Computed values

Crystal, System, Theory, Remark, Result
reaction Rh(C2H4)2(acac)* + O* → Rh(CH3C(O)CHC(CH2)O)(C2H4)2* + OH* on Rh(211) precovered with 7.9 O per nm², "1.78 nm² cell, acac: acetylacetonate", optB88-vdW//rev-vdW-DF2, "the same calculation in rev-vdW-DF2 missed its lab check on clean surfaces' barriers; the surface itself rearranges; the layer rearranges into a higher form than its reference, and a lower one may exist; the barrier may be too high, as the path starts above the reactants' lowest state", E_act vs. separately adsorbed reactants 1.72 eV
Al(C2H5)3* + RuCl2(CO)3* → Al(C2H5)3Cl* + RuCl(CO)3* step on the (110) surface of RuAl with mixed Al/Ru termination, -, rev-vdW-DF2, "this method missed its lab check; the barrier may be too low, as DFT didn't follow the whole path", E_act vs. separately adsorbed reactants 1.03 eV
the reaction Ru(Me-amd)2(CO)2* + O* → Ru(CH3NC(CH3)NCH2)(Me-amd)(CO)2* + OH* on Ru(0001) precovered with 5.0 O per nm², "1.59 nm² cell, Me-amd: N,N'-dimethylacetamidinate", r2SCAN+rVV10//rev-vdW-DF2, the same calculation in rev-vdW-DF2 missed its lab check on clean surfaces' barriers, E_act vs. separately adsorbed reactants 1.51 eV
the reaction CH3CH2OH* + Cl* → CH3CH2O* + HCl* on Mo(110) precovered with 8.0 Cl per nm², 1.12 nm² cell, RPBE//rev-vdW-DF2, "the layer rearranges into a higher form than its reference, and a lower one may exist; the barrier may be too high, as the path starts above the reactants' lowest state", E_act vs. separately adsorbed reactants 1.30 eV
*N2H4 + *Br → *NH2NH + *HBr on the mixed Hf/N-terminated HfN(100) surface, -, r2SCAN+rVV10//rev-vdW-DF2, "the same calculation in rev-vdW-DF2 missed its lab check; freeing the products takes more than this barrier; the path's real top is probably higher; probably too high; only an estimate, as no saddle converged; a reactant or product has no intact minimum", E_act vs. separately adsorbed reactants 1.81 eV
reaction Cu(P(CH3)3)(Cp)* + H* → Cu(P(CH3)3)* + CpH* on Al-terminated θ-CuAl2(001) precovered with 16.4 H per nm², surface cell area 1.83 nm², RPBE//rev-vdW-DF2, "the surface itself rearranges; the layer rearranges into a higher form than its reference, and a lower one may exist; the barrier may be too high, as the path starts above the reactants' lowest state; may include a further rebuilding of the surface; DFT didn't follow the whole path", E_act vs. separately adsorbed reactants 0.43 eV
*CH3C(O)O + *O → *CH2C(O)O + *OH on Pt(111), -, optB88-vdW//rev-vdW-DF2, the same calculation in rev-vdW-DF2 missed its lab check, E_act vs. separately adsorbed reactants 1.84 eV
the reaction ZrF4* + AlCl2* → AlCl2F* + ZrF3* on Al-terminated D023-ZrAl3(110), -, r2SCAN+rVV10//rev-vdW-DF2, the same calculation in rev-vdW-DF2 missed its lab check, E_act vs. separately adsorbed reactants 0.72 eV
the reaction H2O* + I* → HI* + OH* on Si-terminated Mo5Si3(110), -, r2SCAN+rVV10//rev-vdW-DF2, the same calculation in rev-vdW-DF2 missed its lab check, E_act vs. separately adsorbed reactants 1.13 eV
cyclo[CH(O)CHCHCH2CHCH](ads) + O(ads) → cyclo[CH(O)CHCHCHCHCH](ads) + OH(ads) on Ir(100), -, rev-vdW-DF2, this method missed its lab check, E_act vs. separately adsorbed reactants 0.99 eV
reaction Ni(Me-amd)* + H* → Ni* + HMe-amd* on Al-terminated Ni2Al3(10-11), "HMe-amd: N,N'-dimethylacetamidine, Me-amd: N,N'-dimethylacetamidinate", r2SCAN+rVV10//rev-vdW-DF2, the same calculation in rev-vdW-DF2 missed its lab check, E_act vs. separately adsorbed reactants 1.72 eV
step Si3H8* + Br* → SiH3SiH2SiH2* + HBr* on Si-terminated NbSi2(10-12) at a pre-existing Br coverage of 6.5 per nm², surface cell area 1.53 nm², optB88-vdW//rev-vdW-DF2, "the same calculation in rev-vdW-DF2 missed its lab check on clean surfaces' barriers; the surface itself rearranges; an adsorbed state may be short-lived; the layer rearranges into a higher form than its reference, and a lower one may exist; only an estimate, as no saddle converged", E_act vs. separately adsorbed reactants 2.27 eV; reverse reaction barrier with respect to separately adsorbed products 1.62 eV
surface reaction Al(CH3)3I* + Cu* → Al(CH3)2I* + Cu(CH3)* on η2-CuAl(001) (setting b < c < a) with a mixed Al/Cu surface termination, -, r2SCAN+rVV10//rev-vdW-DF2, "the same calculation in rev-vdW-DF2 missed its lab check; the barrier may be too low, as DFT didn't follow the whole path", E_act vs. separately adsorbed reactants 0.29 eV
Si3H8* + Cl* → SiH3SiH2SiH2* + HCl* step on Si-terminated MoSi2(112) (tetragonal phase) at 8.1 nm⁻² Cl precoverage, surface cell area 1.24 nm², r2SCAN+rVV10//rev-vdW-DF2, "the same calculation in rev-vdW-DF2 missed its lab check on clean surfaces' barriers; the surface itself rearranges; the layer has a lower arrangement that the search missed; the barrier may be too high, as the path starts above the reactants' lowest state; the layer rearranges into a higher form than its reference, and a lower one may exist; may include a further rebuilding of the surface", E_act vs. separately adsorbed reactants 2.05 eV
the reaction Si3H8* + F* → SiH3SiH2SiH2* + HF* on Si/Ti-terminated Ti5Si3(0001), -, RPBE//rev-vdW-DF2, "the program warned about an electronic state; a much lower path may exist; only an estimate, as no saddle converged", E_act vs. separately adsorbed reactants 2.37 eV
Al(CH3)2Cl* + NiCl2* → Al(CH3)2Cl2* + NiCl* step on the (110) surface of NiAl with mixed Al/Ni termination, -, r2SCAN+rVV10//rev-vdW-DF2, the same calculation in rev-vdW-DF2 missed its lab check; further bonds break past the saddle, E_act vs. separately adsorbed reactants 0.35 eV